First-principles data

With r2SCAN+D3(BJ), we obtain for ZrNBr in Pmmn (-1.6% biaxial strain in the (001) plane) a maximum first-shell bond length around zirconium of 2.138 angstrom and a strain component in the direction normal to (001) of 1.373 %.

With r²SCAN, we obtain for ordered Zr0.5Ti0.5GeSi in #3 ((001) biaxial strain, ε = -1%) a maximum first-shell bond length around zirconium of 3.354 angstrom and a strain component in the direction normal to (001) of 0.394 %.